Calculated properties

Formula  Case  Method  ⟨S²⟩ value at R = 1.8 Å  ⟨S²⟩ value at R = 2 Å  ⟨S²⟩ value at R = 2.2 Å  ⟨S²⟩ value at R = 2.4 Å  ⟨S²⟩ value at R = 2.6 Å
isolated neutral Si–Rb diatomic system  lowest electronic state found, spin-unrestricted  scalar-relativistic r2SCAN  0.77  0.77  3.75  3.75  3.75